First-principles data

According to DFT-r2SCAN, Zn4Ag3 (space group I4/mmm, No. 139) has a plasma frequency of 8.71 eV, a rms Fermi velocity of 13.6 ×10⁵ m/s, a resistivity times mean free path of 9.21 ×10⁻¹⁶ Ω m², a lowest plasma frequency of 8.62 eV, a highest plasma frequency of 8.89 eV and a resistivity times mean free path along best axis of 9.14 ×10⁻¹⁶ Ω m².
According to DFT-r2SCAN, InCu6Ca12 (space group Im-3, No. 204) has a plasma frequency of 2.34 eV, a rms Fermi velocity of 2.88 ×10⁵ m/s and a resistivity times mean free path of 27.9 ×10⁻¹⁶ Ω m².
At the DFT-r2SCAN level, Sn2InSr8 (space group C2/m, No. 12) shows a plasma frequency of 1.53 eV, a rms Fermi velocity of 3.15 ×10⁵ m/s, a resistivity times mean free path of 72.9 ×10⁻¹⁶ Ω m², a lowest plasma frequency of 1.06 eV, a highest plasma frequency of 1.76 eV and a resistivity times mean free path along best axis of 59.2 ×10⁻¹⁶ Ω m².
According to DFT-r2SCAN, NbPbS2 (space group P63/mmc, No. 194) has a plasma frequency of 4.29 eV, a rms Fermi velocity of 7.54 ×10⁵ m/s, a resistivity times mean free path of 24.5 ×10⁻¹⁶ Ω m², a lowest plasma frequency of 2.65 eV, a highest plasma frequency of 4.91 eV and a resistivity times mean free path along best axis of 19.3 ×10⁻¹⁶ Ω m².
According to DFT-r2SCAN, YLa3 (space group R-3m, No. 166) has a plasma frequency of 2.82 eV, a rms Fermi velocity of 3.21 ×10⁵ m/s, a resistivity times mean free path of 21.4 ×10⁻¹⁶ Ω m², a lowest plasma frequency of 2.26 eV, a highest plasma frequency of 3.07 eV and a resistivity times mean free path along best axis of 18.1 ×10⁻¹⁶ Ω m².
At the DFT-r2SCAN level, klockmannite CuSe shows a plasma frequency of 3.29 eV, a rms Fermi velocity of 5.34 ×10⁵ m/s, a resistivity times mean free path of 24.6 ×10⁻¹⁶ Ω m², a lowest plasma frequency of 1.49 eV, a highest plasma frequency of 3.88 eV and a resistivity times mean free path along best axis of 17.7 ×10⁻¹⁶ Ω m².
According to DFT-r2SCAN, PtCuAsS2 (space group Cmc21, No. 36) has a plasma frequency of 0.57 eV, a rms Fermi velocity of 2.52 ×10⁵ m/s, a resistivity times mean free path of 393 ×10⁻¹⁶ Ω m², a lowest plasma frequency of 0.48 eV, a highest plasma frequency of 0.65 eV and a resistivity times mean free path along best axis of 312 ×10⁻¹⁶ Ω m².
At the DFT-r2SCAN level, AlRh2Mg (space group Fm-3m, No. 225) shows a plasma frequency of 6.30 eV, a rms Fermi velocity of 8.82 ×10⁵ m/s and a resistivity times mean free path of 11.1 ×10⁻¹⁶ Ω m².
At the DFT-r2SCAN level, ordered SrGe0.25Si0.75 (space group Pmm2, No. 25) shows a plasma frequency of 2.22 eV, a rms Fermi velocity of 4.44 ×10⁵ m/s, a resistivity times mean free path of 46.8 ×10⁻¹⁶ Ω m², a lowest plasma frequency of 1.38 eV, a highest plasma frequency of 2.94 eV and a resistivity times mean free path along best axis of 29.0 ×10⁻¹⁶ Ω m².
At the r²SCAN+rVV10 level, Bi4Zn2Sr3 (space group C2/m, No. 12) shows a plasma frequency of 2.66 eV, a rms Fermi velocity of 4.28 ×10⁵ m/s, a resistivity times mean free path of 33.7 ×10⁻¹⁶ Ω m², a lowest plasma frequency of 1.09 eV, a highest plasma frequency of 3.44 eV and a resistivity times mean free path along best axis of 22.2 ×10⁻¹⁶ Ω m².
At the DFT-r2SCAN level, Nb3Si (space group I-4) shows a plasma frequency of 1.56 eV, a rms Fermi velocity of 1.58 ×10⁵ m/s, a resistivity times mean free path of 35.1 ×10⁻¹⁶ Ω m², a lowest plasma frequency of 1.32 eV, a highest plasma frequency of 1.66 eV and a resistivity times mean free path along best axis of 31.2 ×10⁻¹⁶ Ω m².
According to DFT-r2SCAN, LaMnGa6 (space group P4/mmm) has a plasma frequency of 4.50 eV, a rms Fermi velocity of 6.92 ×10⁵ m/s, a resistivity times mean free path of 18.2 ×10⁻¹⁶ Ω m², a lowest plasma frequency of 4.10 eV, a highest plasma frequency of 4.68 eV and a resistivity times mean free path along best axis of 17.2 ×10⁻¹⁶ Ω m².
According to DFT-r2SCAN, Al12ZnY4 (space group Im-3m, No. 229) has a plasma frequency of 4.13 eV, a rms Fermi velocity of 5.66 ×10⁵ m/s and a resistivity times mean free path of 17.6 ×10⁻¹⁶ Ω m².
According to DFT-r2SCAN, Ir2Ni (space group Immm, No. 71) has a plasma frequency of 6.32 eV, a rms Fermi velocity of 4.46 ×10⁵ m/s, a resistivity times mean free path of 5.92 ×10⁻¹⁶ Ω m², a lowest plasma frequency of 5.67 eV, a highest plasma frequency of 6.90 eV and a resistivity times mean free path along best axis of 5.21 ×10⁻¹⁶ Ω m².
According to DFT-r2SCAN, Pt5IrSc6 (space group Cmmm, No. 65) has a plasma frequency of 6.47 eV, a rms Fermi velocity of 7.38 ×10⁵ m/s, a resistivity times mean free path of 8.90 ×10⁻¹⁶ Ω m², a lowest plasma frequency of 6.36 eV, a highest plasma frequency of 6.56 eV and a resistivity times mean free path along best axis of 8.79 ×10⁻¹⁶ Ω m².
At the DFT-r2SCAN level, Sc11Ni4Al9 (space group Cmmm) shows a plasma frequency of 2.68 eV, a rms Fermi velocity of 3.24 ×10⁵ m/s, a resistivity times mean free path of 24.6 ×10⁻¹⁶ Ω m², a lowest plasma frequency of 1.50 eV, a highest plasma frequency of 3.93 eV and a resistivity times mean free path along best axis of 12.9 ×10⁻¹⁶ Ω m².